DFT results

amorphous SiN:H network in which H makes up 20% of the atoms (Si44N62H26 cell), one Kr atom, at the diffusion-path bottleneck for a single cell, surrounding ring of 8 Si and 8 N, nearest atom of the undisturbed glass 1.32 Å from the centre, closest gas–glass pair Kr–H at 2.33 Å
functional: rev-vdW-DF2 on r²SCAN+rVV10 geometries
remark: not checked against measurements; the glass is a bond-switching model
permeation energy barrier ΔE_perm (top of the easiest pathway through the glass, with the free gas as zero): 3.67 eV
migration energy E_m (deepest site to the peak of the lowest-barrier path across the glass): 3.14 eV

Si27C18O45H54 model of organosilicate glass (SiCOH) with a methyl-to-silicon ratio of 2:3, one Kr atom, at the bottleneck of one simulation cell, centered 1.78 Å from the nearest atom of the unperturbed glass, shortest guest–host contact Kr···H 2.72 Å
functional: rev-vdW-DF2 on r²SCAN+rVV10 geometries
remark: not checked against measurements; the glass is a bond-switching model; one of the path's saddles is unconfirmed, so the barrier may be too low
permeation energy barrier ΔE_perm (top of the easiest pathway through the glass, with the free gas as zero): 0.35 eV
migration energy E_m (deepest site to the peak of the lowest-barrier path across the glass): 0.56 eV

bridged organosilica glass (SiCOH) with 25% CH2 and 75% O bridges (simulated as Si32C16O48H32), one He atom, at the limiting constriction of one cell, ringed by 8 Si, 2 C and 6 O atoms, centre 2.17 Å from the nearest atom of the unperturbed matrix, nearest contact He–H at 2.20 Å
functional: PBE0-D3(BJ) on r²SCAN+rVV10 geometries
remark: not checked against measurements; the glass is a bond-switching model
permeation energy barrier ΔE_perm (top of the easiest pathway through the glass, with the free gas as zero): 0.20 eV
migration energy E_m (deepest site to the peak of the lowest-barrier path across the glass): 0.24 eV

amorphous SiO2, one Kr atom
functional: r²SCAN on r²SCAN+rVV10 geometries
remark: not checked against measurements; a learned potential made the glass
median E_a for permeation (highest transition state on the easiest route through the glass vs. the free gas, n = 5 cells): 1.90 eV
median E_a for diffusion (highest transition state on the easiest route through the glass vs. the most stable site, n = 5 cells): 1.91 eV

non-crystalline HfO2, one H2 molecule, one amorphous cell, at its Hf5O5 ring bottleneck, nearest atom 0.88 Å from the center in the gas-free matrix, minimum penetrant–matrix distance H–O 1.74 Å
functional: rev-vdW-DF2 on r²SCAN+rVV10 geometries
remark: not checked against measurements; a learned potential made the glass; bonds of the glass change; for the intact gas, which may also react with the glass
permeation energy barrier ΔE_perm (top of the easiest pathway through the glass, with the free gas as zero): 1.41 eV
migration energy E_m (deepest site to the peak of the lowest-barrier path across the glass): 1.09 eV

SiBCN (amorphous, 8 at% H, model formula Si28B24N54C8H10), one He atom, at the migration bottleneck of one glass model, inside a ring with 4 Si, 3 B and 7 N members, centred 2.01 Å from the nearest atom before gas insertion, tightest contact 2.16 Å from guest He to host N
functional: rev-vdW-DF2 on r²SCAN+rVV10 geometries
remark: not checked against measurements; the glass is a bond-switching model
permeation energy barrier ΔE_perm (top of the easiest pathway through the glass, with the free gas as zero): 0.89 eV
migration energy E_m (deepest site to the peak of the lowest-barrier path across the glass): 0.94 eV

amorphous Si3N4, one Ne atom, at one cell's bottleneck, in a ring of 5 Si and 5 N atoms, centred 1.28 Å from the nearest atom of the undisturbed glass, closest contact Ne to Si 2.08 Å
functional: r²SCAN on r²SCAN+rVV10 geometries
remark: not checked against measurements; a learned potential made the glass; bonds of the glass change
permeation energy barrier ΔE_perm (top of the easiest pathway through the glass, with the free gas as zero): 4.60 eV
migration energy E_m (deepest site to the peak of the lowest-barrier path across the glass): 4.38 eV

borosilicate glass with an atomic ratio B:Si = 4:15 (modeled as Si30B8O72), one Ar atom, at the migration bottleneck of one glass model, inside a ring with 6 Si, 2 B and 8 O members, centred 2.02 Å from the nearest atom before gas insertion, tightest contact 2.57 Å from guest Ar to host O
functional: r²SCAN on r²SCAN+rVV10 geometries
remark: not checked against measurements; the glass is a bond-switching model
permeation energy barrier ΔE_perm (top of the easiest pathway through the glass, with the free gas as zero): 1.49 eV
migration energy E_m (deepest site to the peak of the lowest-barrier path across the glass): 1.58 eV

hydrogenated a-Si containing 10 atomic percent hydrogen (represented by H12Si108), one H2 molecule
functional: r²SCAN+rVV10
remark: not checked against measurements; a learned potential made the glass; for the intact gas, which may also react with the glass; in some cells the gas only turns or shifts at the saddle, or the barrier is only a lower bound for its path
median E_a for permeation (highest transition state on the easiest route through the glass vs. the free gas, n = 5 cells): 1.41 eV
E_perm incl. ZPE (top of easiest path through the glass vs. free gas, median of 5 cells): 1.49 eV
median E_a for diffusion (highest transition state on the easiest route through the glass vs. the most stable site, n = 5 cells): 1.25 eV
diffusion activation barrier E_D with zero-point vibrational energy (deepest well to the highest point on the easiest path through the amorphous matrix, median for 5 cells): 1.27 eV

amorphous Si40O70 cell representing SiOₓ at x = 1.75, one H2 molecule, one amorphous cell, at its Si8O7 ring bottleneck, nearest atom 2.19 Å from the center in the gas-free matrix, minimum penetrant–matrix distance H–O 2.22 Å
functional: r²SCAN+rVV10
remark: not checked against measurements; the glass is a bond-switching model
permeation energy barrier ΔE_perm (top of the easiest pathway through the glass, with the free gas as zero): 0.38 eV
migration energy E_m (deepest site to the peak of the lowest-barrier path across the glass): 0.52 eV
zero-point contribution to the permeation barrier: 0.11 eV

fluorosilicate glass (SiOF) with 7% F (modelled as Si36F8O68), one NO molecule
functional: PBE0-D3(BJ) on r²SCAN+rVV10 geometries
remark: not checked against measurements; the glass is a bond-switching model; the search can miss sites where the gas takes an electron or reacts; in some cells a lower path may be missing
median E_a for permeation (highest transition state on the easiest route through the glass vs. the free gas, n = 5 cells): 0.48 eV
median E_a for diffusion (highest transition state on the easiest route through the glass vs. the most stable site, n = 5 cells): 0.71 eV

non-crystalline AlN, one Ar atom, in one cell's bottleneck window, ringed by 5 aluminum and 5 nitrogen atoms, centered 1.34 Å from the nearest atom of the unperturbed matrix, closest approach 2.21 Å between argon and aluminum
functional: rev-vdW-DF2 on r²SCAN+rVV10 geometries
remark: not checked against measurements; a learned potential made the glass; bonds of the glass change; a lower path may be missing
permeation energy barrier ΔE_perm (top of the easiest pathway through the glass, with the free gas as zero): 7.56 eV
migration energy E_m (deepest site to the peak of the lowest-barrier path across the glass): 5.40 eV

a-SiC:H with 42 at.% H (modeled as Si40C44H60), one H2O molecule, bottleneck geometry for a single cell: centre to nearest atom of the empty glass 1.56 Å, shortest guest–glass separation H···H 1.37 Å
functional: PBE0-D3(BJ) on r²SCAN+rVV10 geometries
remark: not checked against measurements; the glass is a bond-switching model
permeation energy barrier ΔE_perm (top of the easiest pathway through the glass, with the free gas as zero): 1.19 eV
migration energy E_m (deepest site to the peak of the lowest-barrier path across the glass): 1.40 eV

non-crystalline Si4O5N2, one HCl molecule, at the migration bottleneck of one glass model, inside a ring with 7 Si, 1 N and 6 O members, centred 2.02 Å from the nearest atom before gas insertion, tightest contact 2.05 Å from guest H to host O
functional: r²SCAN+rVV10
remark: not checked against measurements; a learned potential made the glass; for the intact gas, which may also react with the glass
permeation energy barrier ΔE_perm (top of the easiest pathway through the glass, with the free gas as zero): 2.83 eV
migration energy E_m (deepest site to the peak of the lowest-barrier path across the glass): 3.32 eV
zero-point contribution to the permeation barrier: 0.10 eV

amorphous SiO2 with one OH group to six Si (modelled as Si36O75H6), one triplet O2 molecule, at one cell's bottleneck, centred 0.63 Å from the nearest atom of the undisturbed glass, closest contact O to H 1.97 Å
functional: r²SCAN+rVV10
remark: not checked against measurements; the glass is a bond-switching model; the search can miss sites where the gas takes an electron or reacts
permeation energy barrier ΔE_perm (top of the easiest pathway through the glass, with the free gas as zero): 0.68 eV
migration energy E_m (deepest site to the peak of the lowest-barrier path across the glass): 1.00 eV
zero-point contribution to the permeation barrier: 0.03 eV

hydrogenated a-C containing 36 atom % H (C96H54 supercell), one Kr atom, at the bottleneck of one simulation cell, centered 1.49 Å from the nearest atom of the unperturbed glass, shortest guest–host contact Kr···H 1.94 Å
functional: rev-vdW-DF2 on r²SCAN+rVV10 geometries
remark: not checked against measurements; the glass is a bond-switching model
permeation energy barrier ΔE_perm (top of the easiest pathway through the glass, with the free gas as zero): 4.26 eV
migration energy E_m (deepest site to the peak of the lowest-barrier path across the glass): 4.58 eV

phosphorus-doped oxide (PSG) with 1 P per 8 Si (Si32P4O74 cell), one NH3 molecule, at the migration bottleneck of one glass model, inside a ring with 7 Si, 2 P and 9 O members, centred 2.32 Å from the nearest atom before gas insertion, tightest contact 2.05 Å from guest H to host O
functional: rev-vdW-DF2 on r²SCAN+rVV10 geometries
remark: not checked against measurements; the glass is a bond-switching model
permeation energy barrier ΔE_perm (top of the easiest pathway through the glass, with the free gas as zero): 0.14 eV
migration energy E_m (deepest site to the peak of the lowest-barrier path across the glass): 0.96 eV

non-crystalline Ga2O3, one H2O molecule, at the bottleneck of one simulation cell, centered 1.86 Å from the nearest atom of the unperturbed glass, shortest guest–host contact H···O 1.37 Å
functional: r²SCAN on r²SCAN+rVV10 geometries
remark: not checked against measurements; a learned potential made the glass; for the intact gas, which may also react with the glass; the gas reacts beyond the saddle; one of the path's saddles is unconfirmed, so the barrier may be too low
permeation energy barrier ΔE_perm (top of the easiest pathway through the glass, with the free gas as zero): 2.39 eV

hydrogenated amorphous silicon carbonitride (SiCN:H) with 39% H (modelled as Si36N22C28H54), one CH4 molecule, at one cell's bottleneck, centred 1.97 Å from the nearest atom of the undisturbed glass, closest contact H to H 1.70 Å
functional: r²SCAN on r²SCAN+rVV10 geometries
remark: not checked against measurements; the glass is a bond-switching model
permeation energy barrier ΔE_perm (top of the easiest pathway through the glass, with the free gas as zero): 0.96 eV
migration energy E_m (deepest site to the peak of the lowest-barrier path across the glass): 0.91 eV

B/P co-doped amorphous silica (3 B and 2 P per 14 Si, Si28B6P4O75 supercell), one CH4 molecule, at the bottleneck of one simulation cell, centered 2.88 Å from the nearest atom of the unperturbed glass, shortest guest–host contact H···O 2.45 Å
functional: r²SCAN on r²SCAN+rVV10 geometries
remark: not checked against measurements; the glass is a bond-switching model; bonds of the glass change; the gas only turns or shifts at the saddle; counted from a lower form of the glass
permeation energy barrier ΔE_perm (top of the easiest pathway through the glass, with the free gas as zero): 1.29 eV
migration energy E_m (deepest site to the peak of the lowest-barrier path across the glass): 1.33 eV

Si22C22O33H66 model of organosilicate glass (SiCOH) with a methyl-to-silicon ratio of 1, one H2O molecule, at the bottleneck of one simulation cell, centered 1.41 Å from the nearest atom of the unperturbed glass, shortest guest–host contact H···O 2.10 Å
functional: r²SCAN on r²SCAN+rVV10 geometries
remark: not checked against measurements; the glass is a bond-switching model
permeation energy barrier ΔE_perm (top of the easiest pathway through the glass, with the free gas as zero): 0.21 eV
migration energy E_m (deepest site to the peak of the lowest-barrier path across the glass): 0.52 eV

non-crystalline Al2SiO5, one Ar atom, one amorphous cell, at its Al5O5 ring bottleneck, nearest atom 1.04 Å from the center in the gas-free matrix, minimum penetrant–matrix distance Ar–O 2.46 Å
functional: PBE0-D3(BJ) on r²SCAN+rVV10 geometries
remark: not checked against measurements; a learned potential made the glass; bonds of the glass change
permeation energy barrier ΔE_perm (top of the easiest pathway through the glass, with the free gas as zero): 4.06 eV
migration energy E_m (deepest site to the peak of the lowest-barrier path across the glass): 3.24 eV

hydrogenated amorphous silicon carbonitride (SiCN:H) with 21% H (modelled as Si46N32C26H28), one CO2 molecule, at one cell's bottleneck, in a ring of 10 Si, 6 C and 4 N atoms, centred 1.66 Å from the nearest atom of the undisturbed glass, closest contact O to H 2.18 Å
functional: PBE0-D3(BJ) on r²SCAN+rVV10 geometries
remark: not checked against measurements; the glass is a bond-switching model; for the intact gas, which may also react with the glass
permeation energy barrier ΔE_perm (top of the easiest pathway through the glass, with the free gas as zero): 0.40 eV
migration energy E_m (deepest site to the peak of the lowest-barrier path across the glass): 0.82 eV

a-SiOC (9 at.% C, H-free, Si42C10O64 supercell), one H2O molecule, at the bottleneck of one simulation cell, centered 2.4 Å from the nearest atom of the unperturbed glass, shortest guest–host contact H···O 1.98 Å
functional: r²SCAN on r²SCAN+rVV10 geometries
remark: not checked against measurements; the glass is a bond-switching model; for the intact gas, which may also react with the glass; the gas only turns or shifts at the saddle; the top is approximate, as no saddle converged
permeation energy barrier ΔE_perm (top of the easiest pathway through the glass, with the free gas as zero): 0.06 eV
migration energy E_m (deepest site to the peak of the lowest-barrier path across the glass): 0.64 eV

amorphous organosilicate dielectric (SiCOH) averaging 0.33 methyl groups per silicon atom (simulated as Si30C10O55H30), one He atom
functional: rev-vdW-DF2 on r²SCAN+rVV10 geometries
remark: not checked against measurements; the glass is a bond-switching model; in some cells the top is approximate, as no saddle converged, or what the saddle joins is unconfirmed
median E_a for permeation (highest transition state on the easiest route through the glass vs. the free gas, n = 5 cells): 0.14 eV
median E_a for diffusion (highest transition state on the easiest route through the glass vs. the most stable site, n = 5 cells): 0.19 eV

non-crystalline HfSiO4, one Ar atom, at the migration bottleneck of one glass model, inside a ring with 3 Hf, 4 Si and 7 O members, centred 1.53 Å from the nearest atom before gas insertion, tightest contact 2.58 Å from guest Ar to host O
functional: r²SCAN+rVV10
remark: not checked against measurements; a learned potential made the glass
permeation energy barrier ΔE_perm (top of the easiest pathway through the glass, with the free gas as zero): 2.15 eV
migration energy E_m (deepest site to the peak of the lowest-barrier path across the glass): 2.41 eV
zero-point contribution to the permeation barrier: 0.02 eV

non-crystalline Ta2O5, one H2 molecule, one amorphous cell, at its Ta5O5 ring bottleneck, nearest atom 1.69 Å from the center in the gas-free matrix, minimum penetrant–matrix distance H–O 1.92 Å
functional: rev-vdW-DF2 on r²SCAN+rVV10 geometries
remark: not checked against measurements; a learned potential made the glass
permeation energy barrier ΔE_perm (top of the easiest pathway through the glass, with the free gas as zero): 1.50 eV
migration energy E_m (deepest site to the peak of the lowest-barrier path across the glass): 1.42 eV

amorphous silicon nitride with excess silicon and 13 at.% incorporated H (SiN:H, simulated as Si52N56H16), one H2O molecule
functional: rev-vdW-DF2 on r²SCAN+rVV10 geometries
remark: not checked against measurements; the glass is a bond-switching model; for the intact gas, which may also react with the glass; may be too low, as a cell with no path isn't counted
barrier to permeation (highest point of the easiest path through the glass, relative to the free gas, median from one cell): 4.20 eV
barrier to diffusion (highest point of the easiest path through the glass, relative to the lowest site, median from one cell): 4.74 eV

non-crystalline TiO2, one Ne atom, one amorphous cell, at its Ti5O5 ring bottleneck, nearest atom 1.79 Å from the center in the gas-free matrix, minimum penetrant–matrix distance Ne–O 2.18 Å
functional: r²SCAN+rVV10
remark: not checked against measurements; a learned potential made the glass
permeation energy barrier ΔE_perm (top of the easiest pathway through the glass, with the free gas as zero): 1.93 eV
migration energy E_m (deepest site to the peak of the lowest-barrier path across the glass): 1.71 eV
zero-point contribution to the permeation barrier: 0.04 eV

non-crystalline TiSi2O6, one H2 molecule, at the migration bottleneck of one glass model, inside a ring with 3 Ti, 3 Si and 6 O members, centred 2.16 Å from the nearest atom before gas insertion, tightest contact 2.19 Å from guest H to host O
functional: rev-vdW-DF2 on r²SCAN+rVV10 geometries
remark: not checked against measurements; a learned potential made the glass
permeation energy barrier ΔE_perm (top of the easiest pathway through the glass, with the free gas as zero): 0.51 eV
migration energy E_m (deepest site to the peak of the lowest-barrier path across the glass): 0.66 eV